## AlWMoTi3 (space group I4/mmm, No. 139)
optB88-vdW results
remark: doubtful: it includes the strain energy of another functional's geometry
ΔE_mix vs. P4/mmm Ti3Mo2Al and P4/mmm Ti3W2Al: 1.626 meV atom⁻¹